Calculated properties

When the (001) surface of NaAlZr2N4 in Cmcm is calculated with r2SCAN+rVV10, the γ_surf is 1.39 J/m².

We ran r2SCAN+rVV10 on the Sn5Bi2O13(010) surface in P-1 and found that its γ_surf is 1.18 J/m².